Simulation summary

Task: estimate the r²SCAN result for Hf2AlSi3 in No. 38.
Answer: real part of the dielectric function at 633 nm 9.3 and imaginary dielectric function ε_2(633 nm) 20

Q: What does r²SCAN give for La3Mg3PdIn2 in No. 189?
A: The ρλ product along the least favorable axis is 26.1 ×10⁻¹⁶ Ω m².